DFT results

- hydroxylated α-Al$_2$O$_3$ (0001) facet with bridge-bonded OH at a surface concentration of 15.3/nm², O atom (in a molecule with no bond to the surface; bonded to C and Si; accepting an H bond from O; one of 3 alike) of intact adsorbed SiPh(OMe)3, 0.73 nm⁻² coverage: r2SCAN on r2SCAN+rVV10 geometries ground-state q$_{Bader}$(O) -1.39 e, Bader charge on O in the core-hole state, including the charge of the hole -0.79 e, adsorbate Bader electron gain in the core-hole state (overstates charge transfer) 0.07, initial-state ΔBE(O 1s) range across like atoms (max − min) 0.18 eV
- hydroxylated hexagonal La$_2$O$_3$(0001) surface at a coverage of 10.0 OH nm⁻², surface O atom (bonded to 3 La, and to Mo of the adsorbate; 0.3 Å below the adsorbate-free surface's top heavy atom) beside intact adsorbed MoF6, 0.83 nm⁻² coverage: r2SCAN on r2SCAN+rVV10 geometries (remark: one of several forms of this termination; the surface is metastable, as it has a lower form; a bond of the surface opens) ground-state q$_{Bader}$(O) -0.98 e
- HfSiO4 (I41/amd), P on Si's site next to a vacancy of O, charge +1, atom: O with 1 P at 1.60 Å and 2 Hf at 2.27 Å, 1.6 Å from the defect: r2SCAN meta-GGA O Bader charge q (ground state) -1.47 e, change in O Bader charge relative to the perfect crystal 0.01 e
- HfZrO4 (Pc), La on Zr's site next to W on Hf's site, polar orthorhombic phase, Hf and Zr in alternate (001) planes, charge +1: r2SCAN meta-GGA Q_O (Bader, single atom at r = 0.9 Å from the defect centre) -1.18 e, Q_O (Bader, single atom at r = 2.1 Å from the defect centre) -1.14 e, Q_O (Bader, single atom at r = 2.2 Å from the defect centre) -1.30 e, Q_O (Bader, single atom at r = 2.6 Å from the defect centre) -1.25 e, Q_O (Bader, single atom at r = 2.7 Å from the defect centre) -1.26 e, Q_O (Bader, single atom at r = 2.9 Å from the defect centre) -1.32 e
- hydroxylated monoclinic ZrO2(-111), with 4.5 bridging OH per nm², surface O atom (bonded to H and Zr; 0.8 Å above the adsorbate-free surface's top heavy atom) beside intact adsorbed Ti(NMe2)4, coverage 0.75 per nm²: r2SCAN on r2SCAN+rVV10 geometries (remark: a bond of the surface opens) ground-state q$_{Bader}$(O) -1.27 e, Bader charge on O in the core-hole state, including the charge of the hole -0.84 e
- bare monoclinic-phase HfO$_2$ ($\bar{1}$11) substrate, O atom (in C11H10Co2O5; bonded to C; one of 3 alike) of the adsorbed product of the step CCTBA → CO* + C11H10Co2O5* (CCTBA dissociates at its Co-C bond), 0.76 nm⁻² coverage: r2SCAN on r2SCAN+rVV10 geometries (remark: the product may have lower forms) ground-state q$_{Bader}$(O) -1.15 e, initial-state ΔBE(O 1s) range across like atoms (max − min) 0.13 eV
- rhombohedral LAO, hydrogen at an interstitial site neighboring hydrogen at an interstitial site, net charge +2 e: r2SCAN meta-GGA mean Bader charge per atom for 2 O atoms lying 3.4 Å from the defect center -1.56 e
- NiSi (nickel monosilicide) (Pnma), oxygen diffusing interstitially, rate-limiting transition state for 3D diffusion, O with 1 Si and 2 Ni neighbors: r2SCAN meta-GGA partial charge on oxygen from Bader analysis -1.45 e, O Bader volume 9.6 Å³
- hydroxylated w-ZnO(10$\bar{1}$0), 3.0 OH_t + 3.0 OH_b + 3.0 H$_2$O per nm², surface O atom (bonded to Zn, and to Si of the adsorbate; accepting 2 H bonds from O; 0.1 Å above the adsorbate-free surface's top heavy atom) beside the adsorbed product of the step O-H* + Si2Cl6 → O-Si(SiCl3)Cl2* + HCl (SiCl3 = trichlorosilyl), 0.75 nm⁻² coverage: r2SCAN on r2SCAN+rVV10 geometries (remark: the product may have lower forms) ground-state q$_{Bader}$(O) -1.50 e, Bader charge on O in the core-hole state, including the charge of the hole -0.88 e
- cubic Y2O3 (Ia-3), Ge on Y's site next to N on O's site, charge 0, on the Y site with 6 O at 2.25 to 2.33 Å: r2SCAN meta-GGA Q_O (Bader, single atom at r = 2.3 Å from the defect centre) -1.42 e, Q_O (Bader, single atom at r = 2.4 Å from the defect centre) -1.42 e, Q_O (Bader, single atom at r = 2.5 Å from the defect centre) -1.40 e, mean Bader charge per atom for 2 O atoms lying 2.8 Å from the defect center -1.43 e, mean Bader charge per atom for 2 Y atoms lying 2.9 Å from the defect center 2.19 e, Q_Y (Bader, single atom at r = 3.1 Å from the defect centre) 2.18 e
- hydroxylated β-Ga$_2$O$_3$(010) (5.8 terminal OH/nm², 5.8 bridging OH/nm²), surface O atom (bonded to 2 Ga, and to Al of the adsorbate; 1.8 Å below the adsorbate-free surface's top heavy atom) beside the adsorbed product of the step O-H* + AlMe3 → O-AlMe2* + CH4, 0.73 nm⁻² coverage: r2SCAN on r2SCAN+rVV10 geometries (remark: the product may have lower forms) ground-state q$_{Bader}$(O) -1.39 e, Bader charge on O in the core-hole state, including the charge of the hole -0.82 e
- zircon (ZrSiO$_4$), silicon monovacancy neighboring phosphorus on the silicon site, net charge -3 e: r2SCAN meta-GGA Q_O (Bader, single atom at r = 3.3 Å from the defect centre) -1.49 e, Q_O (Bader, single atom at r = 3.5 Å from the defect centre) -1.16 e, mean Bader charge per atom for 2 Zr atoms lying 3.7 Å from the defect center 2.67 e, Q_Zr (Bader, single atom at r = 3.8 Å from the defect centre) 2.71 e, Q_Zr (Bader, single atom at r = 4.1 Å from the defect centre) 2.74 e, mean Bader charge per atom for 2 O atoms lying 4.2 Å from the defect center -1.50 e
- (101) face of alpha-cristobalite SiO$_2$ carrying 4.9 hydroxyls per square nanometre as single silanols, surface O atom (bonded to H and Si, and to Ta of the adsorbate; donating an H bond to O; level with the adsorbate-free surface's top heavy atom) beside intact adsorbed Ta(OMe)5, 0.61 nm⁻² coverage: r2SCAN on r2SCAN+rVV10 geometries ground-state q$_{Bader}$(O) -1.51 e, Bader charge on O in the core-hole state, including the charge of the hole -1.04 e